* Fe3Pd4 (space group R3): EAM (force field) frequency of the lowest Γ-point optical mode (negative values denote imaginary frequencies) 112.6 cm-1
* Sn3Mg3S2Te4 (space group P4mm): MACE-MPA-0 (machine-learned potential) frequency of the lowest Γ-point optical mode (negative values denote imaginary frequencies) -155.9 cm-1
* YbLiTe2 (space group R-3m): DFT-PBEsol frequency of the lowest Γ-point optical mode (negative values denote imaginary frequencies) 95.33 cm-1, mean high-frequency relative permittivity 9.055, zero-frequency electronic refractive index (directional average) 3.009, signed birefringence (nε − nω) -0.333
* Nb3Cr5 (space group Im-3m): PET-OMat-S (machine-learned potential) frequency of the lowest Γ-point optical mode (negative values denote imaginary frequencies) 144.4 cm-1
* Co3PdGe4 (space group C2/m): SevenNet-0 (machine-learned potential) frequency of the lowest Γ-point optical mode (negative values denote imaginary frequencies) 66.09 cm-1
* SnCd3Pb2S6 (space group P3m1): PET-OMAD-S (machine-learned potential) frequency of the lowest Γ-point optical mode (negative values denote imaginary frequencies) 34.59 cm-1
* Ag4Co2Ni5 (space group Cm): MACE-MPA-0 (machine-learned potential) frequency of the lowest Γ-point optical mode (negative values denote imaginary frequencies) 76.78 cm-1
* YCd2SrTe4 (space group P2/m): DFT-PBEsol frequency of the lowest Γ-point optical mode (negative values denote imaginary frequencies) 19.68 cm-1
* Mo3Co2Ni (space group P-6m2): DFT-HSE06 (remark: doubtful) frequency of the lowest Γ-point optical mode (negative values denote imaginary frequencies) 18.21 cm-1
* Cd3Au4Ti2 (space group P-3m1): PET-MAD-S 1.6 (machine-learned potential) frequency of the lowest Γ-point optical mode (negative values denote imaginary frequencies) 38.07 cm-1
* Ni7Pd2Fe2Mn (space group Pmm2): MACE-MPA-0 (machine-learned potential) frequency of the lowest Γ-point optical mode (negative values denote imaginary frequencies) 95.06 cm-1
* CuPdTi4 (space group P4/mmm): EAM (force field) (remark: doubtful: it relaxed to a cell whose proportions differ from the given one's by over 8%) frequency of the lowest Γ-point optical mode (negative values denote imaginary frequencies) 101.4 cm-1
* Co5Rh4 (space group I4/mmm): PET-OMat-S (machine-learned potential) frequency of the lowest Γ-point optical mode (negative values denote imaginary frequencies) 125.1 cm-1
* Ti3SiC4 (space group P-6m2): GFN1-xTB (tight binding) frequency of the lowest Γ-point optical mode (negative values denote imaginary frequencies) -274.0 cm-1
* RuSrBa2O6 (space group I4/m): MACE-MPA-0 (machine-learned potential) frequency of the lowest Γ-point optical mode (negative values denote imaginary frequencies) -40.09 cm-1
* InAs (space group P63mc), on the lattice of InSb: PET-OMat-S+D3(BJ) (machine-learned potential) frequency of the lowest Γ-point optical mode (negative values denote imaginary frequencies) 48.13 cm-1